DFT results

clean (10-10) surface of AlN, reaction MoO2Cl2 → MoO2Cl* + Cl* (dissociative adsorption), in-plane supercell area 0.93 nm² / rev-vdW-DF2//r²SCAN+rVV10 (remark: not checked against measurements) / reaction energy from separated reactants to product -4.29 eV
oxygen vacancy near the a-HfO2/a-InGaZn4O7 interface, 5.4 Å into the amorphous HfO2 from interface 1, total charge +1, reaction: H in the O vacancy → the vacancy + H on a nearby anion / HISS + transition-state theory with a kT/h prefactor (remark: one path at one site in one model; not checked against measurements) / decadic logarithm of the forward rate constant in 1/s, corrected for zero-point energy, at 125 °C -15.9 / decadic logarithm of the forward rate constant in 1/s, corrected for zero-point energy, at 400 °C -3.9 / log10 of the backward rate constant in s⁻¹, including ZPE correction, at 125 °C 8.0 / log10 of the backward rate constant in s⁻¹, including ZPE correction, at 400 °C 10.2
α-cristobalite SiO2(101) with 4.9 single Si-OH groups per nm², reaction O-AlCl2* + H2O + H2O → O-AlCl(OH)* + HCl + H2O (co-reactant's ligand exchange; following O-H* + AlCl3 → O-AlCl2* + HCl; the grafted Al is bonded to one O and one OH of the surface), in-plane supercell area 1.63 nm² / rev-vdW-DF2//r²SCAN+rVV10 (remark: not checked against measurements) / co-adsorption energy of both molecules before reaction, negative if bound -1.54 eV / reaction energy from separated reactants to separated products 0.10 eV / reaction energy from separated reactants to adsorbed products, before desorption -0.69 eV / combined desorption energy of both gas-phase products 0.78 eV
amorphous indium gallium zinc oxide with an atomic ratio of In:Ga:Zn = 4:1:1, O atom (neighbours In at 2.16 Å (which has 6 O), In at 2.17 Å (6 O), In at 2.25 Å (5 O), In at 2.45 Å (6 O)), defect-free, melt-quenched sample 3, broadened by 1 eV, energy scale aligned to the experimental peak of ZnO / r²SCAN with a full core hole (remark: not checked against measurements; a learned potential made the glass) / oxygen K-edge photoabsorption cross section at peak 1 of 3 1.26 Mb / σ_abs at O K-edge peak 2 of 3 0.81 Mb / O K-edge XANES intensity at the top of peak 3 of 3 (as a cross section) 0.37 Mb
complex of BBr2CH2CH3 with Zn(C2H5)Br formed when BBr3 and Zn(C2H5)2 exchange ligands in the gas phase, spin-zero state / ωB97X-D3(BJ) / length of the B–Br bond that is cleaved in the reaction 2.07 Å / B–Br Mayer BO (bond cleaved in the reaction) 0.88 / length of the Zn–C bond that is cleaved in the reaction 4.23 Å / Zn–C Mayer BO (bond cleaved in the reaction) 0.00 / distance between the B and C atoms that become bonded in the reaction 1.57 Å / B-C Mayer bond order (bond formed by the reaction) 1.16
[Co(H3SiO4)2(H2O)4] dissolved in water, octahedral, quartet, ligand bound by 2 O, protonated at O ×6; ligand, in any protonation state: silicate / B3LYP-D4/C-PCM with no outer waters / shortest Co–O_lig distance 2.029 Å / longest bond length from Co to the ligand's O 2.067 Å / r_min(Co–O_water) 2.163 Å / greatest cobalt–oxygen bond length to an aqua ligand 2.218 Å
a free-standing (-111) film of 5 cation layers cut from monoclinic (P21/c) HfO2, with 1 NH3 taken up on each face per 44 Å² cell / r²SCAN+rVV10 (remark: not checked against measurements; sensitive to the arrangement of H) / abs. face-to-face vacuum-level offset 0.00 eV / shift in bulk-based ionization potential from the bare-slab value (averaged over both surfaces) -1.59 eV
amorphous In-Ga-Zn oxide (In:Ga:Zn = 3:1:2), O atom (bonded to 1 In, 1 Ga and 3 Zn; to 1 Ga and 3 Zn without the defect; 3.02 Å from the defect) at an O vacancy (charge 0; the missing O was bonded to 1 In, 2 Ga and 1 Zn; nearest metals In at 1.7 Å, Ga at 2.0 Å, Zn at 2.1 Å, Ga at 2.2 Å and In at 3.7 Å) / r2SCAN (remark: not checked against measurements; a learned potential made the glass; it may ionize in a larger cell; with the core hole its sign may differ) / initial-state O 1s core-level shift (CLS) from the mean O binding energy in the defect-free film -0.37 eV / initial-state contribution to the O 1s binding energy shift, referenced to the same atom with no defect present 0.31 eV
bare α-Al2O3(0001), surface Al atom (bonded to 3 O, and to C of the adsorbate; 0.5 Å above the adsorbate-free surface's top heavy atom; one of 2 alike) beside intact adsorbed MgCp2, coverage 0.73 per nm² / r²SCAN ΔSCF on r²SCAN+rVV10 geometries (remark: its lab check passed, but had no case like this; partly dissociated, with a bond stretched by over 18%; its calibration, in a metal, may not carry over) / Al 2p3/2 core ionization energy (relative to the vacuum level of the surface with no adsorbate, calibrated using one experimental peak) 78.09 eV
amorphous InGaZnO4, O atom (bonded to 2 In and 1 Zn at 1.93 to 2.12 Å), defect-free, quenched sample 2 / r2SCAN (remark: such values missed their lab check; a learned potential made the glass) / ¹⁷O C_Q 5.15 MHz / quadrupolar asymmetry parameter ηQ 0.26
the gas-phase reaction Hhfac → CF3C(OH)CHCO + CF3, Hhfac: hexafluoroacetylacetone (enol), hfac: hexafluoroacetylacetonate / RPBE//PBE0-D3(BJ) (remark: not checked against measurements) / molar enthalpy of reaction at 298 K 309.5 kJ mol⁻¹
ZrF4(100) in the β phase, reaction Zr(NH2)3* + F* → Zr vacancy + ZrF(NH2)3(g) at a top Zr atom (originally bonded to 6 F), 1.54 nm² slab cell / r²SCAN+rVV10 (remark: not checked against measurements; a state may be metastable) / energy change on desorption of the etch product 4.47 eV
parallel-aligned BN homobilayer undergoing in-plane interlayer translation from Ab Bc to Ab Ca registry, layers pressed together at 8 GPa, registry given from bottom to top, anions as capital letters / LDA (remark: not checked against measurements) / shear DW energy (FK model) 1.332 eV/nm / Frenkel-Kontorova tensile soliton energy 2.155 eV/nm / width of a tensile stacking boundary according to the Frenkel-Kontorova model 5.89 nm
one Pd atom on suspended single-layer 1H-MoTe2 containing one Mo vacancy / r²SCAN+rVV10 (remark: this method missed its lab check) / E_ads at the most favorable site, referenced to the isolated atom, positive for binding 6.22 eV / transition-state energy relative to the isolated atom, for passage through the sheet -3.48 eV / energy of the Pd atom at its global minimum site, bulk Pd as reference -1.78 eV / energy relative to bulk Pd at the transition state for passing through 0.96 eV / energy relative to an adatom on the pristine sheet at its deepest site -3.34 eV / relative energy of the pass-through transition state (zero: adatom on pristine sheet) -0.60 eV
vacuum-separated ZrO2 (001) slab containing 6 cation planes and constructed from the non-centrosymmetric orthorhombic structure (space group Pca2_1), [001] polar axis, two-sided HCl adsorption, 2 per side per 27 Å² cell, sides defined by the as-cut polarization / PBEsol on r²SCAN+rVV10 geometries (remark: not checked against measurements; the film left that phase as it relaxed, and what it became depends on the search) / surface excess energy per unit area relative to the parent crystal and gaseous HCl at 0 K, averaged over both sides -0.226 J/m2 / total energy referenced to the bulk monoclinic (P21/c) crystal and isolated HCl molecules at T = 0 K -10.6 meV per cation
gaseous Ni(MeCp)(allyl) / PBE0-D3(BJ) / smallest Ni-C interatomic distance, central atom to ligand 1.918 Å / longest Ni–C distance from central atom to ligand 2.156 Å / IAO partial charge of the central Ni atom 0.88 e / Bader charge of the central Ni atom 0.57 e
(10-11) twin boundary of WC (WC structure) / RPBE (remark: not checked against measurements) / interfacial work of separation 5.17 J/m2
bare RuAl (110) substrate, I atom (bonded to H, and to 2 Ru of the surface) of intact adsorbed HI, adsorbate coverage of 1.00 per nm² / r²SCAN+rVV10 (remark: at best metastable, as a reacted form is lower) / I–H bond length 1.68 Å / I(adsorbate)-Ru(surface) bond distance 2.72 Å / z − z(top heavy atom of the adsorbate-free surface) 2.4 Å
elementary step SiFN(CH3)2* → N(CH3)2* + SiF* on CoSi(100) with mixed Co/Si termination / harmonic transition-state theory on optB88-vdW//rev-vdW-DF2 (remark: the same calculation in rev-vdW-DF2 missed its lab check on barriers) / log10 of the forward rate constant in s⁻¹ at 200 °C 3.0 / log10 of the forward rate constant in s⁻¹ at 300 °C 4.8 / log10 of the forward rate constant in s⁻¹ at 400 °C 6.1 / common logarithm of the rate constant of the back reaction in s⁻¹ per site, at 300 °C and unit coverages 7.2
amorphous InGaO_x (In/Ga = 1/2), O atom (bonded to 1 In and 2 Ga; 2.41 Å from the defect) at interstitial H (charge +1; as a hydroxyl; nearest metals Ga at 2.4 Å, Ga at 2.4 Å, Ga at 2.7 Å, Ga at 2.8 Å and Ga at 3.0 Å) / r2SCAN (remark: not checked against measurements; a learned potential made the glass; includes a lasting rearrangement of the glass; without the cell's charged background, about 0.2 eV higher per unit of positive charge; with the core hole its sign may differ) / initial-state O 1s core-level shift (CLS) from the mean O binding energy in the defect-free film -0.13 eV / initial-state contribution to the O 1s binding energy shift, referenced to the same atom with no defect present 0.34 eV
bare cubic TaN(100), distorted, surface Ta atom (bonded to 5 N, and to N of the adsorbate; 0.6 Å below the adsorbate-free surface's top heavy atom) beside reacted N2O (split into N2 (on Ta) and O (on Ta)), coverage 0.65 per nm² / RPBE ΔSCF on r²SCAN+rVV10 geometries (remark: its lab check passed, but had no case like this; the thin slab distorts; the surface is metastable, as it has a lower form; the slab is probably too thin, so it may be 0.4 eV off; other products may be lower) / ΔBE(Ta 4f7/2) vs. the substrate peak -0.23 eV
rutile (TiO2), copper replacing titanium (Cu(Ti)), charge -2, spin 1/2, about C2h symmetry, nucleus: Cu with 6 O at 1.97 to 2.10 Å, part of the defect and with the most spin / PBEsol on HSE06 geometries (remark: not checked against measurements) / nuclear quadrupole coupling constant e²qQ/h of ⁶³Cu -80.1 MHz
amorphous indium gallium zinc oxide with an atomic ratio of In:Ga:Zn = 5:1:6, In atom (bonded to 6 O; 3.98 Å from the defect) at an O vacancy (charge 0; the missing O was bonded to 2 In and 2 Zn; nearest metals Zn at 2.1 Å, In at 2.3 Å, Zn at 2.3 Å, In at 2.5 Å and Zn at 2.9 Å) / r2SCAN (remark: not checked against measurements; a learned potential made the glass; it may ionize in a larger cell; with the core hole its sign may differ) / initial-state In 1s core-level shift (CLS) from the mean In binding energy in the defect-free film 0.04 eV / initial-state contribution to the In 1s binding energy shift, referenced to the same atom with no defect present 0.27 eV
amorphous Ta2O5 with 4.7×10¹⁴ OH/cm², reaction O-H* + Hf(NMe2)4 → O-Hf(NMe2)3* + HNMe2 (Hf(NMe2)4 = tetrakis(dimethylamido)hafnium) at a full inhibitor layer of trimethoxy(propyl)silane (bound by Si(nPr)(OMe)3 + H* → SiC5H13O2* + CH4O; 1.6 per nm²), in-plane cell area 1.27 nm² / HSE06-D3(BJ)//r²SCAN+rVV10 (remark: not checked against measurements; one patch of a glass that a learned potential made; other bonds change too; the slab has a lower form) / energy of the transition state with respect to the separated reactants -1.47 eV / reaction energy from the separated reactants to the adsorbed products -2.07 eV / reaction energy from the separated reactants to the separated products -1.81 eV